Task: estimate the WC result for the (112̄0) surface plane of yttrium gallium selenide YGaSe₂ in R3̄m (8.1 Å film).
Answer: calculated bandgap 1.2 eV

Task: estimate the optB88-vdW result for the (110) surface of MgCuP in F-43m (6.1 Å film).
Answer: calculated bandgap 0.2 eV

Task: estimate the HSE12s result for the (101) surface plane of Sr-Y-In compound SrY₄In₅ in P4/mmm (11.1 Å film).
Answer: calculated bandgap 0.0 eV

Q: What does r²SCAN give for the (100) surface plane of Ta-Ir-Zn compound TaIrZn₂ in I4̄m2 (8.3 Å film)?
A: The calculated bandgap is 0.0 eV.

Task: estimate the OFR2 result for the (110) surface of MgZnSe2 in I-42d (4.1 Å film).
Answer: calculated bandgap 3.0 eV

Q: What does HSEsol give for GaSr₂GeN in P2₁/m?
A: The calculated bandgap is 0.5 eV.

Task: estimate the HSE result for a film with its surfaces parallel to the (101̄0) planes of copper diselenide (about 10 Å thick).
Answer: calculated bandgap 0.0 eV

Q: What does GGA-PBEsol give for Hf₃C₂O in C2/m?
A: The calculated bandgap is 0.0 eV.

Q: What does rMS-RPBEl give for the (101̄0) surface plane of yttrium aluminum silicide YAlSi in P6̄2m (12.1 Å film)?
A: The calculated bandgap is 0.0 eV.

Task: estimate the OFR2 result for In₂GeO in Fdd2.
Answer: calculated bandgap 0.0 eV

Task: estimate the TASK result for the (101) surface plane of Ga-Sn-Bi compound Ga₂Sn₂Bi in I4/mmm (3.8 Å film).
Answer: calculated bandgap 0.0 eV

Task: estimate the HSE result for ordered PbS₀.₂Se₀.₄Te₀.₄ in Immm.
Answer: calculated bandgap 0.7 eV

Task: estimate the r²SCAN result for the (110) surface of V2Mo in I4/mmm (6.4 Å film).
Answer: calculated bandgap 0.0 eV

Task: estimate the HSE result for the (010) surface plane of Sr-Cu compound Sr₂Cu in Pnma (4.3 Å film).
Answer: calculated bandgap 0.0 eV

Q: What does HSE give for TiNiP in Pnma?
A: The calculated bandgap is 0.0 eV.

Task: estimate the HSE result for ordered In₀.₂₅Al₀.₇₅P₀.₂₅Sb₀.₇₅ in Pm.
Answer: calculated bandgap 0.8 eV

Task: estimate the HSE result for the (010) surface plane of palladium selenide Pd₅Se in C2/m (6.5 Å film).
Answer: calculated bandgap 0.0 eV

Q: What does HSE12s give for the (100) surface plane of La-Ir-Zn compound La₅Ir₂Zn₅ in C2/m (5.7 Å film)?
A: The calculated bandgap is 0.0 eV.

Q: What does HSE12 give for the (001) surface of TaGe in P213 (5.1 Å film)?
A: The calculated bandgap is 0.0 eV.

Task: estimate the HSE result for the (100) surface plane of Ca-La-Ru compound CaLa₂Ru in C2/m (12.6 Å film).
Answer: calculated bandgap 0.0 eV

Task: estimate the HSEsol result for the (100) surface plane of Ce-Pd-Pb compound Ce₂Pd₂Pb in P4/mbm (3.9 Å film).
Answer: calculated bandgap 0.0 eV

Q: What does r²SCAN give for the beryllium silver tin selenide BeAg₂SnSe₄ in I4̄2m?
A: The calculated bandgap is 0.2 eV.

Q: What does HSE give for V2Pd3Au3 in Fmmm?
A: The calculated bandgap is 0.0 eV.

Task: estimate the GW (G0W0@r2SCAN) result for a sodium hydrogen difluoride(001) slab in Pnnm (8.6 Å film) (remark: doubtful).
Answer: calculated bandgap 11.8 eV

Q: What does r²SCAN give for the (001) surface plane of hafnium vanadium oxide HfVO₄ in Pmmm (10.0 Å film)?
A: The calculated bandgap is 0.0 eV.

Task: estimate the HSE12s result for Ta5W3 in R32.
Answer: calculated bandgap 0.0 eV

Task: estimate the HSE result for La18Ir3Co2Ni in P-1.
Answer: calculated bandgap 0.0 eV

Task: estimate the PBEsol+DMFT result for the Cr-Ni-Rh compound CrNi₂Rh in P4/mmm.
Answer: calculated bandgap 0.0 eV

In experiments on BaMoO4 (I41/a), the optical gap is 4.5 eV (scheelite, powder, ball-milled 5 h at 500 rpm, crystallite size 24 nm, UV-Vis absorption).
Q: What does GGA-PBEsol give for scheelite-type barium molybdate in I4₁/a?
A: The calculated bandgap is 4.0 eV.

Task: estimate the rMS-RPBEl result for a NaCsPH(112̄0) slab in P3m1 (5.1 Å film).
Answer: calculated bandgap 0.6 eV

Q: What does r²SCAN give for a zinc-blende beryllium polonide(110) slab in F4̄3m (10.3 Å film)?
A: The calculated bandgap is 1.6 eV.

Task: estimate the HSE result for a film with its surfaces parallel to the (110) planes of Ca-Pd-Bi compound CaPdBi (about 7 Å thick, with La for the outermost Ca).
Answer: calculated bandgap 0.0 eV